According to r²SCAN, La6In5Sn in Cmmm, #65 has a CIE 1976 lightness of 81, an a* of 0.00, a CIELAB b* of 2 and a chroma C* of 2. At the r2SCAN+rVV10 level, AsTeS3 in P2_1/c, #14 shows a hole effective mass along [010] of 0.24 m₀, a m_h* (⊥ bc plane) of 0.58 m₀ and a c-axis hole mass m_h,c of 1.3 m₀. According to r²SCAN, Sc8SbAs3Te4 in R-3m, #166 has a ħω_p (intraband, unscreened) of 3.19 eV, a minimum Drude plasma frequency over polarization directions of 2.43 eV, a lowest plasmon energy of 16.73 eV, a solar absorptance α_s (opaque) of 62 %, a visible light transmittance of a 10 nm film of 44 % and a bandwidth of hyperbolic dispersion of 0.20 eV. According to r²SCAN, ScMgHfFe in P4mm, #99 has a small-sphere absorption in water over the 400–700 nm range of 16 μm²/μm³ and a small-sphere absorption in water over the 700–1350 nm range of 5.6 μm²/μm³.